Computed values

ZrNb3N4 (No. 221) was studied in HSE06 (remark: doubtful: the cell and its end members may not have kept one structure), where its enthalpy of mixing ΔH_mix from the Fm-3m end members ZrN and NbN equals 18.13 meV per atom.